First-principles data

Cs2TlLaO4 (I-4) by r2SCAN + spin-orbit coupling => VB spin splitting 97 meV, conduction band spin-splitting energy 0.00 meV
švenekite (monocalcium arsenate) by r2SCAN + spin-orbit coupling => VB spin splitting 0.00 meV, VB spin-splitting coefficient α 0.00 eV Å, conduction band spin-splitting energy 0.00 meV, k-linear conduction-band spin-splitting coefficient 0.00 eV Å
C8H16BrCoN4O5 (P21/m, No. 11) by r2SCAN + spin-orbit coupling => VB spin splitting 0.00 meV, VB spin-splitting coefficient α 0.00 eV Å, conduction band spin-splitting energy 0.00 meV, k-linear conduction-band spin-splitting coefficient 0.00 eV Å
Tl2GeO3 (Cmc21) by r2SCAN + spin-orbit coupling => VB spin splitting 1 meV, conduction band spin-splitting energy 0.00 meV, k-linear conduction-band spin-splitting coefficient 0.12 eV Å
CoAsTe (Pbca) by r2SCAN + spin-orbit coupling => VB spin splitting 0.00 meV, VB spin-splitting coefficient α 0.00 eV Å, conduction band spin-splitting energy 0.00 meV, k-linear conduction-band spin-splitting coefficient 0.00 eV Å
ammonium heptafluoroprotactinate(V) (P21/c, No. 14) by r2SCAN + spin-orbit coupling => VB spin splitting 0.00 meV, VB spin-splitting coefficient α 0.00 eV Å, conduction band spin-splitting energy 0.00 meV, k-linear conduction-band spin-splitting coefficient 0.00 eV Å
YAgOTe (P4/nmm) by r2SCAN + spin-orbit coupling => VB spin splitting 0.00 meV, VB spin-splitting coefficient α 0.00 eV Å, conduction band spin-splitting energy 0.00 meV, k-linear conduction-band spin-splitting coefficient 0.00 eV Å
LuAgO2 (P63/mmc, No. 194) by r2SCAN + spin-orbit coupling => VB spin splitting 0.00 meV, VB spin-splitting coefficient α 0.00 eV Å, conduction band spin-splitting energy 0.00 meV, k-linear conduction-band spin-splitting coefficient 0.00 eV Å
K2BaCeS4 (Imma, No. 74) by r2SCAN + spin-orbit coupling => VB spin splitting 0.00 meV, VB spin-splitting coefficient α 0.00 eV Å, conduction band spin-splitting energy 0.00 meV, k-linear conduction-band spin-splitting coefficient 0.00 eV Å
Li2La2O2TeSe (P4mm, No. 99) by r2SCAN + spin-orbit coupling => VB spin splitting 0.00 meV, conduction band spin-splitting energy 0.00 meV, k-linear conduction-band spin-splitting coefficient 0.10 eV Å
C16H24MgN2O8 (P-1, No. 2) by r2SCAN + spin-orbit coupling => VB spin splitting 0.00 meV, VB spin-splitting coefficient α 0.00 eV Å, conduction band spin-splitting energy 0.00 meV, k-linear conduction-band spin-splitting coefficient 0.00 eV Å
C18H16CdN14O2 (P-1) by r2SCAN + spin-orbit coupling => VB spin splitting 0.00 meV, VB spin-splitting coefficient α 0.00 eV Å, conduction band spin-splitting energy 0.00 meV, k-linear conduction-band spin-splitting coefficient 0.00 eV Å
ZnInGaTe2S2 (C2) by r2SCAN + spin-orbit coupling => VB spin splitting 15 meV, VB spin-splitting coefficient α 0.26 eV Å, conduction band spin-splitting energy 0.00 meV, k-linear conduction-band spin-splitting coefficient 0.18 eV Å
C2H3ClCuN (Pnma, No. 62) by r2SCAN + spin-orbit coupling => VB spin splitting 0.00 meV, VB spin-splitting coefficient α 0.00 eV Å, conduction band spin-splitting energy 0.00 meV, k-linear conduction-band spin-splitting coefficient 0.00 eV Å
Cs3NaBe2H8 (P-3m1, No. 164) by r2SCAN + spin-orbit coupling => VB spin splitting 0.00 meV, VB spin-splitting coefficient α 0.00 eV Å, conduction band spin-splitting energy 0.00 meV, k-linear conduction-band spin-splitting coefficient 0.00 eV Å
K2Ti2Sn2O7 (P-3m1, No. 164) by r2SCAN + spin-orbit coupling => VB spin splitting 0.00 meV, VB spin-splitting coefficient α 0.00 eV Å, conduction band spin-splitting energy 0.00 meV, k-linear conduction-band spin-splitting coefficient 0.00 eV Å